Simulation summary

## monoclinic Ni₄Pd (C2/m)
SevenNet-l3i5 (machine-learned potential) results
remark: without LO-TO splitting
top optical phonon: 254 cm-1

## stannite-type HgCu₂SiTe₄, W_Hg defect, 1-in-4 replacement
DFT (LDA) results
remark: doubtful: it includes the strain energy of another functional's geometry
substitution energy: 3.53 eV

## rhombohedral Ti₃Ta₅C₈ (R3m), Si_C defect (site 8 of 8), 12.5% Si substitution
hybrid DFT (HSE06) results
density of states within about 0.4 eV of the Fermi level: 0.299 states/eV per atom

## monoclinic IrY₂Si₂ (010) (C2/m), 8.3 Å thick film
DFT (r2SCAN) results
work function: 3.86 eV

## Pb4SnTe5 (I4/mmm), (100) surface, 9.1 Å film
DFT (r2SCAN) results
electron affinity: 3.77 eV

## hexagonal CoFeSi (101̄0) (P6̄2m), 15.2 Å thick film
PET-OMat-S (machine-learned potential) results
surface energy: 2.39 J/m2

## SrAg2Zn2 (P4/nmm), (100) surface, 4.5 Å film
DFT (r2SCAN) results
surface energy: 0.78 J/m2

## tetragonal Zn₂CoMn (P4mm), Li_Zn defect (next to 4 Co and 8 Zn), 1-in-16 replacement
PBEsol+DMFT results
largest lasting moment of a d shell in the paramagnet: 2.985 μB
largest instantaneous moment of a d shell: 3.287 μB